Computed values

H-covered Si(111) with one adatom bound to each topmost Si, etch step (*Si)3Si• + CF4(g) → (*Si)3SiF + CF3(g) (the dangling bond taking F from CF4), 1.15 nm² cell by RPBE//r2SCAN+rVV10 (remark: r2SCAN+rVV10 missed its lab check on barriers; semilocal DFT tends to lower or remove radicals' barriers) -> activation barrier (from the adsorbed state) 1.09 eV, transition-state energy (relative to the separated reactants) 1.17 eV, reverse barrier (from the adsorbed products) 1.35 eV, overall barrier (largest rise from any state to a later one, desorption included) 1.17 eV
OH-terminated α-quartz SiO₂(0001) (geminal silanols, 9.7 OH/nm²), etch step (*O)2Si(OH)2 + H2O(g) → (*O)Si(OH)3 + *OH (H2O breaking the Si-O back bond, with a neighbouring group of the surface as the proton's relay), 1.44 nm² cell by RPBE//r2SCAN+rVV10 (remark: r2SCAN+rVV10 missed its lab check on barriers; a higher saddle may lie on the way) -> activation barrier (from the adsorbed state) 2.34 eV, transition-state energy (relative to the separated reactants) 2.11 eV, reverse barrier 0.75 eV